Computed values

compound & case & theory & Bader charge of Cr [e] & Hirshfeld moment of Cr [μB] & net spin moment [μB] & shortest Cr-N distance [Å] \\
\hline
lone chromium (Cr) atom on free-standing monolayer h-BN with an isolated B vacancy, lattice stretched 6% in both in-plane directions & relaxed adsorption geometry & r2SCAN+rVV10 & 1.51 & 2.84 & 3 & 1.86 \\
one Cr atom on free-standing graphene with a N-substituted C monovacancy (3 N atoms replacing the rim atoms) & relaxed adsorption geometry & r2SCAN+rVV10 & 1.22 & 3.66 & 4 & 1.91 \\